Relaxed structures from a DFT study of Re on Zn's site in Zn2SnO4 (P4122)

They can include metastable forms and reference structures, such as a clean host or a free molecule. Learned potentials proposed many of the starting structures, and made any amorphous part.

A periodic cell (O160ReSn40Zn79, charge +1, atomic moments summing to 2.2 μB), relaxed in r2SCAN with forces of up to 0.20 eV/Å left:
280
Lattice="6.133 12.266 -8.6148 6.133 12.266 8.6148 12.266 -6.133 -8.6148" pbc="T T T"
O 18.341 7.697 -15.184
Zn 16.95 6.115 -15
O 16.821 3.216 -13.009
O 16.824 6.08 -12.957
O 16.815 9.331 -12.98
Sn 15.319 4.692 -12.906
O 13.828 6.072 -12.864
Zn 18.397 10.902 -12.899
O 13.849 9.341 -12.836
O 19.963 9.336 -12.849
Zn 16.832 7.685 -11.8
Zn 13.654 0.018 -10.778
Sn 13.689 3.062 -10.765
O 15.188 4.55 -10.844
O 12.32 4.563 -10.823
Zn 13.634 6.127 -10.758
Sn 13.698 9.193 -10.762
Sn 19.829 9.196 -10.766
O 12.329 10.698 -10.828
O 15.191 10.687 -10.84
O 18.456 10.697 -10.82
Zn 19.774 12.264 -10.765
O 12.321 1.556 -10.713
O 15.193 1.575 -10.686
O 12.322 7.697 -10.712
O 15.185 7.704 -10.676
O 18.461 7.694 -10.711
O 18.458 13.828 -10.716
O 21.331 13.846 -10.687
Zn 10.7 4.578 -9.697
Zn 16.84 4.577 -9.691
Zn 10.726 10.671 -9.702
Zn 16.842 10.704 -9.683
O 13.834 0.049 -8.677
O 13.841 2.917 -8.696
O 13.832 6.186 -8.665
O 7.718 9.078 -8.696
O 13.843 9.054 -8.693
O 13.843 12.317 -8.666
O 19.965 12.324 -8.67
O 19.976 15.186 -8.698
Re 12.269 -4.673 -8.613
O 10.702 0.045 -8.553
Zn 12.266 1.383 -8.614
Sn 15.338 1.437 -8.614
O 10.701 6.189 -8.558
O 16.834 6.19 -8.56
Zn 12.27 7.502 -8.611
Zn 18.401 7.505 -8.612
Sn 9.205 7.564 -8.614
Sn 15.333 7.559 -8.606
O 10.714 12.298 -8.563
O 16.838 12.32 -8.558
O 7.648 12.386 -8.628
Zn 12.302 13.636 -8.599
Zn 18.399 13.64 -8.613
Sn 15.343 13.695 -8.618
Sn 21.465 13.696 -8.617
O 10.693 2.924 -8.535
O 10.693 9.055 -8.529
O 16.821 9.056 -8.528
O 16.823 15.193 -8.531
Zn 13.822 -1.503 -7.497
Zn 7.693 4.573 -7.546
Zn 13.824 4.568 -7.542
Zn 7.684 10.658 -7.491
Zn 13.827 10.698 -7.539
Zn 19.952 10.702 -7.549
Zn 19.931 16.803 -7.525
O 9.333 13.847 -6.569
O 9.349 -4.57 -6.541
Zn 10.888 0.018 -6.451
O 9.345 1.571 -6.547
O 12.212 1.562 -6.517
O 15.475 1.579 -6.543
Sn 10.837 3.068 -6.464
Zn 10.891 6.128 -6.461
Zn 17.024 6.131 -6.465
O 6.082 7.717 -6.521
O 9.342 7.716 -6.545
O 12.208 7.695 -6.513
O 15.478 7.705 -6.535
O 18.341 7.694 -6.512
Sn 4.695 9.199 -6.46
Sn 10.839 9.197 -6.461
Sn 16.972 9.195 -6.46
Zn 17.022 12.265 -6.463
O 12.201 13.833 -6.521
O 15.471 13.837 -6.544
O 18.339 13.831 -6.512
O 21.606 13.849 -6.544
Sn 10.839 15.344 -6.455
Sn 16.961 15.329 -6.459
Zn 17.014 18.395 -6.462
Sn 10.78 -3.039 -6.401
O 9.318 -1.579 -6.373
O 12.19 -1.588 -6.409
O 9.34 4.553 -6.382
O 12.214 4.564 -6.405
O 15.474 4.558 -6.374
O 6.045 10.735 -6.419
O 9.336 10.699 -6.385
O 12.211 10.698 -6.403
O 15.475 10.681 -6.374
O 18.342 10.698 -6.404
Zn 10.903 12.261 -6.444
O 12.207 16.839 -6.408
O 15.466 16.818 -6.379
O 18.332 16.831 -6.398
O 21.601 16.839 -6.38
Zn 7.695 1.561 -5.393
Zn 13.83 1.563 -5.386
Zn 7.7 7.683 -5.387
Zn 13.826 7.684 -5.393
Zn 13.829 13.821 -5.388
Zn 19.956 13.82 -5.39
Zn 19.921 19.96 -5.357
Zn 7.75 13.826 -5.35
O 10.697 -0.063 -4.365
O 4.554 3.211 -4.396
O 10.692 3.204 -4.394
O 16.831 3.213 -4.385
O 4.58 6.085 -4.369
O 10.705 6.072 -4.362
O 10.689 9.342 -4.39
O 16.834 9.332 -4.376
O 10.692 12.211 -4.364
O 16.835 12.202 -4.352
O 10.679 15.47 -4.394
O 16.816 15.474 -4.39
O 10.698 18.34 -4.365
O 16.828 18.341 -4.366
Zn 6.129 -1.376 -4.306
Sn 9.185 -1.416 -4.283
O 13.828 -0.06 -4.26
Sn 9.202 4.699 -4.311
Sn 15.334 4.697 -4.306
Zn 6.144 4.755 -4.315
Zn 12.267 4.754 -4.311
O 7.704 6.075 -4.255
O 16.843 6.07 -4.344
Sn 9.196 10.831 -4.307
Sn 15.333 10.831 -4.309
Zn 6.128 10.882 -4.292
Zn 12.263 10.893 -4.306
Zn 18.399 10.901 -4.326
O 7.688 12.207 -4.267
O 13.832 12.204 -4.252
Sn 9.197 16.969 -4.305
Zn 12.268 17.027 -4.304
Sn 15.326 16.968 -4.31
Zn 18.388 17.022 -4.302
O 7.689 -0.05 -4.248
O 7.713 3.202 -4.226
O 13.85 3.206 -4.221
O 13.84 6.076 -4.245
O 7.704 9.343 -4.233
O 13.851 9.33 -4.22
O 19.985 9.331 -4.244
O 19.969 12.201 -4.249
O 13.838 15.47 -4.229
O 19.976 15.464 -4.223
O 13.83 18.347 -4.25
Zn 4.604 1.563 -3.26
Zn 16.778 7.685 -3.257
Zn 10.712 1.565 -3.235
Zn 4.581 7.699 -3.234
Zn 10.708 7.69 -3.237
Zn 10.712 13.828 -3.228
Zn 16.84 13.834 -3.239
Zn 10.711 19.958 -3.238
Zn 16.844 19.953 -3.235
Sn 7.568 3.063 -2.156
Sn 13.697 3.061 -2.153
O 2.95 4.554 -2.243
O 6.2 4.567 -2.217
O 9.061 4.551 -2.24
O 12.323 4.561 -2.209
O 15.199 4.564 -2.225
Zn 7.515 6.135 -2.158
Zn 13.625 6.122 -2.164
Sn 7.563 9.197 -2.157
Sn 13.692 9.206 -2.158
Sn 19.886 9.224 -2.208
O 6.19 10.699 -2.208
O 9.055 10.692 -2.241
O 12.325 10.705 -2.208
O 15.203 10.678 -2.232
O 18.481 10.679 -2.204
Zn 13.642 12.275 -2.158
Sn 13.696 15.335 -2.157
O 9.054 16.822 -2.24
O 12.322 16.837 -2.21
O 15.189 16.823 -2.239
Zn 13.641 18.4 -2.154
Sn 13.706 21.462 -2.152
Zn 7.505 0.001 -2.145
O 2.916 1.561 -2.071
O 6.181 1.567 -2.084
O 9.061 1.572 -2.074
O 6.191 7.697 -2.101
O 9.062 7.713 -2.075
O 12.329 7.699 -2.093
Zn 7.509 12.261 -2.146
O 9.057 13.842 -2.079
O 12.325 13.834 -2.102
O 15.195 13.842 -2.072
O 12.322 19.978 -2.094
O 15.198 19.985 -2.069
O 15.197 7.711 -2.041
O 18.453 7.697 -2.04
Zn 16.85 4.524 -1.113
Zn 4.608 4.606 -1.083
Zn 10.701 4.572 -1.083
Zn 10.699 10.714 -1.083
Zn 16.848 10.766 -1.125
Zn 10.704 16.845 -1.083
O 1.514 2.874 -0.079
O 7.711 2.92 -0.084
O 7.693 6.19 -0.058
O 7.708 9.058 -0.087
O 13.847 9.082 -0.075
O 7.702 12.324 -0.053
O 13.835 12.329 -0.061
O 7.71 15.189 -0.084
O 13.846 15.194 -0.086
O 13.833 18.464 -0.056
Sn 3.147 1.432 -0.015
O 13.813 6.164 -0.047
O 16.883 6.256 0.021
Zn 6.135 7.514 0
Zn 12.227 7.508 -0.014
Sn 9.191 7.563 -0.004
Sn 15.247 7.563 0.019
O 10.704 12.325 0.05
Zn 12.266 13.647 -0.005
Sn 9.203 13.697 -0.007
Sn 15.334 13.703 -0.003
Zn 12.269 19.773 -0.001
O 4.549 2.95 0.077
O 4.569 6.196 0.061
O 10.69 6.186 0.053
O 16.883 9.003 0.084
O 4.555 9.063 0.083
O 10.686 9.059 0.077
O 10.688 15.196 0.075
O 10.703 18.464 0.052
O 10.685 21.343 0.085
Zn 7.692 4.572 1.069
Zn 7.685 10.703 1.065
Zn 13.795 10.739 1.081
O 6.08 7.706 2.101
O 9.342 7.711 2.067
O 12.212 7.698 2.084
Sn 10.834 9.199 2.146
Zn 10.889 12.27 2.148
O 9.349 13.843 2.063
O 12.21 13.833 2.095
Sn 10.84 15.336 2.143
Zn 10.904 18.405 2.145
O 3.195 4.549 2.233
Zn 4.766 6.146 2.158
Sn 4.705 9.203 2.153
O 6.077 10.703 2.209
O 9.336 10.685 2.229
O 12.2 10.702 2.216
O 9.341 16.826 2.223
O 12.212 16.838 2.205
Zn 7.697 7.688 3.224
Zn 7.705 13.816 3.196
O 10.688 9.336 4.221
Sn 9.205 10.825 4.293
Zn 6.139 10.878 4.296
O 10.695 12.206 4.252
Sn 9.217 16.983 4.281
O 7.711 9.344 4.395
O 7.703 12.213 4.351
O 6.219 10.731 6.425
O 9.062 10.707 6.383
Zn 7.577 12.247 6.396

A periodic cell (O160ReSn40Zn79, charge +2, atomic moments summing to 2.9 μB), relaxed in r2SCAN:
280
Lattice="6.133 12.266 -8.6148 6.133 12.266 8.6148 12.266 -6.133 -8.6148" pbc="T T T"
O 18.342 7.702 -15.186
Zn 16.95 6.118 -14.999
O 16.821 3.218 -13.009
O 16.821 6.081 -12.958
O 16.811 9.329 -12.982
Sn 15.319 4.693 -12.906
O 13.828 6.074 -12.866
Zn 18.394 10.902 -12.899
O 13.848 9.339 -12.835
O 19.961 9.339 -12.848
Zn 16.832 7.686 -11.801
Zn 13.655 0.017 -10.779
Sn 13.693 3.064 -10.766
O 12.321 4.563 -10.823
O 15.189 4.551 -10.844
Zn 13.635 6.127 -10.758
Sn 13.699 9.194 -10.761
Sn 19.83 9.197 -10.766
O 12.33 10.698 -10.827
O 15.192 10.686 -10.841
O 18.455 10.696 -10.822
Zn 19.775 12.264 -10.765
O 12.323 1.557 -10.714
O 15.193 1.574 -10.687
O 12.323 7.698 -10.714
O 15.186 7.705 -10.675
O 18.461 7.695 -10.713
O 18.459 13.828 -10.718
O 21.331 13.849 -10.686
Zn 10.7 4.579 -9.698
Zn 16.84 4.578 -9.691
Zn 10.724 10.672 -9.704
Zn 16.843 10.704 -9.682
O 13.835 0.051 -8.678
O 13.839 2.919 -8.697
O 13.833 6.188 -8.664
O 7.72 9.079 -8.697
O 13.841 9.055 -8.692
O 13.84 12.318 -8.665
O 19.965 12.324 -8.67
O 19.977 15.189 -8.698
Re 12.266 -4.673 -8.612
O 10.699 0.049 -8.552
Zn 12.265 1.384 -8.614
Sn 15.335 1.439 -8.615
O 10.701 6.19 -8.559
O 16.834 6.192 -8.56
Zn 12.27 7.502 -8.61
Zn 18.401 7.506 -8.612
Sn 9.204 7.563 -8.614
Sn 15.332 7.562 -8.605
O 10.707 12.299 -8.567
O 16.837 12.321 -8.558
O 7.645 12.389 -8.626
Zn 12.296 13.634 -8.6
Zn 18.399 13.64 -8.614
Sn 15.341 13.696 -8.619
Sn 21.465 13.696 -8.617
O 10.694 2.924 -8.534
O 10.691 9.058 -8.529
O 16.821 9.056 -8.527
O 16.823 15.193 -8.532
Zn 13.816 -1.494 -7.493
Zn 7.693 4.574 -7.545
Zn 13.824 4.57 -7.54
Zn 7.684 10.657 -7.49
Zn 13.827 10.699 -7.539
Zn 19.952 10.702 -7.549
Zn 19.934 16.807 -7.525
O 9.328 13.851 -6.572
O 9.351 -4.567 -6.544
O 9.346 1.571 -6.547
O 12.21 1.563 -6.516
O 15.474 1.578 -6.544
Sn 10.836 3.07 -6.464
Zn 10.891 6.131 -6.461
Zn 17.023 6.131 -6.464
O 6.08 7.72 -6.522
O 9.34 7.719 -6.546
O 12.208 7.697 -6.512
O 15.479 7.705 -6.535
O 18.34 7.695 -6.511
Sn 4.695 9.204 -6.46
Sn 10.839 9.198 -6.46
Sn 16.97 9.196 -6.46
Zn 17.022 12.265 -6.463
O 12.197 13.834 -6.523
O 15.47 13.837 -6.546
O 18.337 13.832 -6.512
O 21.606 13.853 -6.546
Sn 10.837 15.345 -6.458
Sn 16.959 15.331 -6.46
Zn 17.014 18.397 -6.463
Sn 10.78 -3.04 -6.402
O 9.316 -1.582 -6.371
O 12.187 -1.589 -6.408
Zn 10.886 0.017 -6.449
O 9.34 4.554 -6.38
O 12.213 4.565 -6.404
O 15.475 4.56 -6.373
O 6.044 10.738 -6.423
O 9.337 10.699 -6.384
O 12.209 10.7 -6.404
O 15.475 10.68 -6.373
O 18.342 10.697 -6.403
Zn 10.9 12.262 -6.447
O 12.204 16.839 -6.411
O 15.465 16.82 -6.38
O 18.332 16.832 -6.4
O 21.602 16.842 -6.379
Zn 7.695 1.563 -5.394
Zn 13.829 1.565 -5.386
Zn 7.698 7.685 -5.388
Zn 13.827 7.684 -5.392
Zn 13.828 13.823 -5.389
Zn 19.956 13.822 -5.392
Zn 19.919 19.96 -5.359
Zn 7.748 13.828 -5.347
O 10.696 -0.063 -4.364
O 4.552 3.209 -4.398
O 10.692 3.204 -4.395
O 16.832 3.214 -4.385
O 4.578 6.085 -4.37
O 10.705 6.073 -4.36
O 10.688 9.345 -4.392
O 16.833 9.334 -4.377
O 10.69 12.213 -4.367
O 16.835 12.201 -4.351
O 10.673 15.469 -4.397
O 16.816 15.475 -4.391
O 10.696 18.34 -4.366
O 16.828 18.343 -4.366
Zn 6.128 -1.374 -4.306
Sn 9.185 -1.417 -4.284
O 13.826 -0.06 -4.263
Sn 9.203 4.699 -4.309
Sn 15.337 4.699 -4.306
Zn 6.144 4.757 -4.315
Zn 12.269 4.756 -4.31
O 7.705 6.076 -4.256
O 16.846 6.071 -4.341
Sn 9.195 10.833 -4.308
Sn 15.331 10.832 -4.311
Zn 6.126 10.884 -4.293
Zn 12.262 10.894 -4.306
Zn 18.4 10.901 -4.324
O 7.687 12.207 -4.269
O 13.831 12.204 -4.254
O 19.969 12.202 -4.251
Sn 9.195 16.97 -4.306
Zn 12.265 17.027 -4.306
Sn 15.325 16.968 -4.311
Zn 18.388 17.024 -4.302
O 13.828 18.347 -4.251
O 7.689 -0.05 -4.25
O 7.711 3.203 -4.226
O 13.852 3.208 -4.22
O 13.842 6.078 -4.242
O 7.703 9.346 -4.234
O 13.854 9.33 -4.218
O 19.988 9.33 -4.242
O 13.836 15.472 -4.229
O 19.975 15.465 -4.223
Zn 4.605 1.563 -3.256
Zn 16.781 7.688 -3.259
Zn 10.711 1.566 -3.235
Zn 4.581 7.699 -3.234
Zn 10.709 7.693 -3.238
Zn 10.711 13.827 -3.229
Zn 16.841 13.834 -3.239
Zn 10.711 19.958 -3.238
Zn 16.844 19.954 -3.235
Sn 7.57 3.064 -2.156
Sn 13.697 3.063 -2.154
O 2.951 4.551 -2.243
O 6.2 4.568 -2.217
O 9.061 4.553 -2.24
O 12.326 4.564 -2.207
O 15.198 4.565 -2.227
Zn 7.516 6.136 -2.158
Zn 13.627 6.124 -2.162
Sn 7.565 9.198 -2.159
Sn 13.693 9.208 -2.156
Sn 19.884 9.226 -2.207
O 6.191 10.7 -2.21
O 9.054 10.694 -2.242
O 12.327 10.706 -2.208
O 15.204 10.678 -2.234
O 18.481 10.679 -2.202
Zn 13.643 12.277 -2.159
Sn 13.698 15.336 -2.157
O 9.052 16.822 -2.242
O 12.322 16.837 -2.212
O 15.188 16.825 -2.24
Zn 13.641 18.401 -2.154
Sn 13.705 21.467 -2.153
Zn 7.506 0.001 -2.146
O 2.912 1.565 -2.066
O 6.182 1.57 -2.084
O 9.059 1.571 -2.074
O 6.191 7.699 -2.102
O 9.064 7.715 -2.074
O 12.331 7.7 -2.092
Zn 7.51 12.262 -2.148
O 9.056 13.843 -2.08
O 12.325 13.836 -2.104
O 15.195 13.843 -2.073
O 12.323 19.982 -2.095
O 15.197 19.99 -2.067
O 15.201 7.717 -2.038
O 18.454 7.702 -2.038
Zn 16.849 4.522 -1.115
Zn 4.607 4.607 -1.082
Zn 10.702 4.573 -1.083
Zn 10.7 10.715 -1.085
Zn 16.848 10.772 -1.125
Zn 10.704 16.847 -1.085
O 1.512 2.874 -0.079
O 7.708 2.92 -0.084
O 7.694 6.192 -0.058
O 7.709 9.059 -0.089
O 13.856 9.085 -0.076
O 7.703 12.326 -0.054
O 13.835 12.331 -0.061
O 7.71 15.189 -0.084
O 13.844 15.195 -0.087
O 13.831 18.466 -0.055
Sn 3.143 1.431 -0.016
O 13.819 6.168 -0.045
O 16.885 6.257 0.017
Zn 6.134 7.516 0
Zn 12.231 7.508 -0.015
Sn 9.193 7.565 -0.003
Sn 15.252 7.563 0.02
O 10.704 12.327 0.048
Zn 12.265 13.648 -0.006
Sn 9.204 13.7 -0.008
Sn 15.334 13.706 -0.004
Zn 12.268 19.775 -0.002
O 4.539 2.951 0.077
O 4.566 6.197 0.061
O 10.692 6.189 0.051
O 16.885 9.005 0.084
O 4.555 9.064 0.084
O 10.69 9.061 0.076
O 10.688 15.198 0.074
O 10.703 18.465 0.051
O 10.682 21.343 0.085
Zn 7.691 4.573 1.068
Zn 7.685 10.704 1.065
Zn 13.796 10.741 1.081
O 6.077 7.708 2.102
O 9.341 7.712 2.066
O 12.211 7.703 2.083
Sn 10.83 9.2 2.146
Zn 10.889 12.271 2.147
O 9.348 13.845 2.063
O 12.209 13.835 2.096
Sn 10.839 15.338 2.14
Zn 10.903 18.407 2.144
O 3.191 4.547 2.234
Zn 4.765 6.146 2.158
Sn 4.701 9.204 2.153
O 6.077 10.703 2.21
O 9.336 10.689 2.228
O 12.2 10.703 2.214
O 9.34 16.826 2.225
O 12.21 16.839 2.204
Zn 7.697 7.688 3.224
Zn 7.703 13.817 3.197
O 10.691 9.337 4.22
Sn 9.206 10.825 4.29
Zn 6.141 10.88 4.297
O 10.695 12.209 4.253
Sn 9.216 16.982 4.283
O 7.711 9.346 4.394
O 7.707 12.215 4.351
O 6.221 10.735 6.428
O 9.061 10.71 6.379
Zn 7.576 12.25 6.393

A periodic cell (O160ReSn40Zn79, charge +4, atomic moments summing to 1 μB), relaxed in r2SCAN with forces of up to 0.23 eV/Å left:
280
Lattice="6.133 12.266 -8.6148 6.133 12.266 8.6148 12.266 -6.133 -8.6148" pbc="T T T"
O 18.402 7.74 -15.362
Zn 16.868 6.091 -14.931
O 16.82 3.216 -13.007
O 16.813 9.311 -13.015
Sn 15.309 4.67 -12.879
O 13.833 6.06 -12.861
O 16.816 6.076 -12.938
Zn 18.389 10.902 -12.895
O 13.857 9.323 -12.841
O 19.958 9.341 -12.847
Zn 16.833 7.691 -11.785
Zn 13.655 0.036 -10.786
Sn 13.681 3.058 -10.753
O 15.184 4.541 -10.828
O 12.32 4.561 -10.821
Sn 13.699 9.187 -10.76
Sn 19.826 9.2 -10.755
O 12.334 10.695 -10.836
O 15.195 10.673 -10.847
O 18.448 10.69 -10.832
Zn 19.767 12.26 -10.766
O 12.313 1.55 -10.708
O 15.187 1.568 -10.682
Zn 13.63 6.124 -10.746
O 12.323 7.696 -10.714
O 15.186 7.7 -10.675
O 18.466 7.691 -10.717
O 18.454 13.82 -10.722
O 21.335 13.847 -10.687
Zn 10.697 4.579 -9.699
Zn 16.84 4.571 -9.676
Zn 10.741 10.655 -9.705
Zn 16.84 10.705 -9.682
O 13.835 0.044 -8.684
O 13.836 2.912 -8.687
O 13.834 6.186 -8.66
O 7.72 9.078 -8.699
O 13.84 9.052 -8.691
O 13.835 12.311 -8.67
O 19.958 12.316 -8.675
O 19.976 15.184 -8.703
Re 12.267 -4.76 -8.616
Zn 12.26 1.388 -8.61
Sn 15.336 1.439 -8.609
O 10.703 6.186 -8.555
O 16.835 6.193 -8.563
Zn 12.271 7.499 -8.608
Zn 18.401 7.506 -8.612
Sn 9.211 7.556 -8.611
Sn 15.331 7.559 -8.604
O 10.683 12.294 -8.571
O 16.836 12.316 -8.557
Zn 12.309 13.629 -8.595
Zn 18.395 13.639 -8.614
Sn 15.34 13.69 -8.617
Sn 21.453 13.685 -8.617
O 10.69 0.046 -8.541
O 10.696 2.924 -8.534
O 10.69 9.058 -8.524
O 16.82 9.054 -8.534
O 7.569 12.41 -8.531
O 16.822 15.184 -8.53
Zn 13.825 -1.453 -7.463
Zn 7.695 4.579 -7.541
Zn 13.822 4.569 -7.539
Zn 13.823 10.695 -7.541
Zn 19.95 10.701 -7.55
Zn 19.916 16.785 -7.522
Zn 7.663 10.541 -7.406
O 9.428 -4.608 -6.566
O 9.329 13.852 -6.577
O 9.345 1.572 -6.548
O 12.209 1.559 -6.516
O 15.475 1.575 -6.539
Sn 10.838 3.074 -6.463
Zn 10.892 6.129 -6.458
Zn 17.024 6.126 -6.48
O 6.083 7.743 -6.524
O 9.332 7.725 -6.544
O 12.208 7.695 -6.51
O 15.483 7.705 -6.529
O 18.332 7.697 -6.509
Sn 4.672 9.194 -6.458
Sn 10.839 9.191 -6.457
Sn 16.968 9.203 -6.473
Zn 17.021 12.266 -6.464
O 12.19 13.833 -6.53
O 15.466 13.832 -6.544
O 18.334 13.829 -6.509
O 21.596 13.851 -6.547
Sn 16.952 15.326 -6.458
Sn 10.852 15.357 -6.454
Zn 17.008 18.39 -6.463
Sn 10.75 -2.991 -6.424
O 9.289 -1.582 -6.38
O 12.18 -1.598 -6.425
Zn 10.868 0.044 -6.436
O 9.343 4.558 -6.379
O 12.217 4.565 -6.398
O 15.481 4.56 -6.375
O 9.326 10.694 -6.378
O 12.201 10.702 -6.404
O 15.473 10.68 -6.374
O 18.344 10.695 -6.396
O 5.99 10.782 -6.442
Zn 10.906 12.258 -6.439
O 12.209 16.845 -6.41
O 15.463 16.818 -6.38
O 18.328 16.828 -6.396
O 21.587 16.841 -6.372
Zn 7.694 1.565 -5.394
Zn 13.827 1.565 -5.386
Zn 7.697 7.677 -5.379
Zn 13.822 7.683 -5.398
Zn 13.828 13.833 -5.388
Zn 19.943 13.818 -5.384
Zn 19.892 19.937 -5.331
Zn 7.896 13.827 -5.241
O 10.69 -0.075 -4.372
O 4.542 3.201 -4.396
O 10.693 3.2 -4.394
O 16.846 3.223 -4.38
O 4.579 6.083 -4.372
O 10.711 6.071 -4.358
O 10.689 9.346 -4.389
O 16.832 9.34 -4.379
O 10.67 12.223 -4.371
O 10.659 15.462 -4.399
O 16.814 15.474 -4.389
O 10.701 18.34 -4.369
O 16.831 18.344 -4.37
Zn 6.131 -1.381 -4.311
Sn 9.174 -1.419 -4.281
O 7.685 -0.054 -4.252
O 13.82 -0.068 -4.272
Sn 9.207 4.696 -4.307
Sn 15.331 4.687 -4.315
Zn 6.152 4.756 -4.32
Zn 12.27 4.754 -4.31
O 7.709 6.074 -4.254
O 16.855 6.059 -4.334
Sn 9.197 10.822 -4.298
Sn 15.323 10.845 -4.319
Zn 6.11 10.861 -4.266
Zn 12.252 10.904 -4.307
Zn 18.399 10.902 -4.331
O 7.671 12.191 -4.279
O 13.82 12.209 -4.257
O 16.837 12.195 -4.341
Sn 9.199 16.978 -4.3
Zn 12.272 17.031 -4.302
Sn 15.327 16.971 -4.311
Zn 18.38 17.014 -4.297
O 7.709 3.201 -4.225
O 13.853 3.205 -4.219
O 13.856 6.082 -4.236
O 13.862 9.328 -4.216
O 19.981 9.314 -4.213
O 7.689 9.352 -4.237
O 19.968 12.191 -4.24
O 13.83 15.479 -4.229
O 19.972 15.453 -4.211
O 13.832 18.354 -4.245
Zn 16.634 7.691 -3.365
Zn 4.64 1.551 -3.292
Zn 10.705 1.565 -3.235
Zn 4.578 7.688 -3.223
Zn 10.707 7.687 -3.237
Zn 10.714 13.829 -3.211
Zn 16.834 13.839 -3.239
Zn 16.847 19.949 -3.235
Zn 10.711 19.955 -3.244
Sn 7.572 3.06 -2.158
Sn 13.692 3.051 -2.157
O 9.064 4.545 -2.239
O 2.974 4.554 -2.238
O 6.207 4.566 -2.226
O 12.333 4.561 -2.203
O 15.206 4.556 -2.233
Zn 7.524 6.133 -2.159
Zn 13.62 6.116 -2.168
Sn 7.563 9.189 -2.153
Sn 13.674 9.224 -2.161
Sn 19.913 9.272 -2.188
O 6.187 10.693 -2.202
O 9.045 10.694 -2.24
O 12.319 10.718 -2.214
O 15.201 10.675 -2.239
O 18.479 10.663 -2.184
Zn 13.641 12.294 -2.166
Sn 13.697 15.346 -2.157
O 9.048 16.822 -2.242
O 12.319 16.848 -2.213
O 15.188 16.831 -2.24
Zn 13.641 18.407 -2.154
Sn 13.724 21.462 -2.157
Zn 7.506 0 -2.148
O 6.166 1.569 -2.075
O 9.052 1.56 -2.074
O 6.19 7.693 -2.101
O 9.065 7.715 -2.078
O 12.339 7.699 -2.088
Zn 7.504 12.252 -2.13
O 9.049 13.841 -2.085
O 12.324 13.847 -2.103
O 15.192 13.847 -2.072
O 12.318 20.007 -2.093
O 15.202 19.993 -2.064
O 2.838 1.528 -2.048
O 15.198 7.721 -2.036
O 18.392 7.738 -1.869
Zn 16.864 4.41 -1.205
Zn 4.638 4.628 -1.085
Zn 10.7 4.559 -1.081
Zn 10.694 10.716 -1.084
Zn 16.831 10.815 -1.147
Zn 10.704 16.849 -1.085
O 1.475 2.823 -0.077
O 7.702 2.913 -0.085
O 7.695 6.188 -0.06
O 16.961 6.279 -0.082
O 7.711 9.055 -0.086
O 13.866 9.104 -0.077
O 13.832 12.344 -0.074
O 7.708 15.187 -0.08
O 13.843 15.206 -0.087
O 13.83 18.47 -0.057
Sn 3.165 1.453 -0.004
O 10.691 6.178 0.049
O 13.847 6.159 -0.043
Zn 6.138 7.513 0.001
Zn 12.218 7.488 -0.027
Sn 9.193 7.56 -0.008
Sn 15.226 7.587 0.004
O 7.701 12.326 -0.05
O 10.706 12.329 0.042
Sn 9.203 13.697 -0.011
Zn 12.262 13.665 -0.008
Sn 15.33 13.718 -0.003
Zn 12.268 19.768 -0.003
O 4.528 2.967 0.075
O 4.566 6.198 0.068
O 16.921 8.955 0.079
O 4.555 9.059 0.086
O 10.698 9.053 0.065
O 10.684 15.201 0.07
O 10.702 18.467 0.057
O 10.676 21.341 0.085
Zn 7.698 4.572 1.065
Zn 7.688 10.701 1.06
Zn 13.771 10.773 1.067
O 6.083 7.711 2.103
O 9.35 7.707 2.063
O 12.234 7.694 2.065
Sn 10.844 9.19 2.131
Zn 10.893 12.273 2.135
O 9.351 13.844 2.06
O 12.209 13.836 2.096
Sn 10.841 15.338 2.137
Zn 10.907 18.412 2.146
O 3.19 4.539 2.238
Zn 4.773 6.153 2.16
Sn 4.704 9.2 2.151
O 6.078 10.703 2.203
O 9.345 10.678 2.213
O 12.198 10.702 2.214
O 9.336 16.817 2.227
O 12.206 16.844 2.205
Zn 7.702 7.683 3.219
Zn 7.705 13.827 3.167
O 10.698 9.328 4.207
O 10.691 12.2 4.248
Sn 9.218 10.807 4.263
Zn 6.155 10.873 4.269
O 7.715 12.216 4.326
Sn 9.222 16.983 4.275
O 7.712 9.352 4.393
Zn 7.669 12.224 6.32
O 9.078 10.71 6.37
O 6.274 10.785 6.445
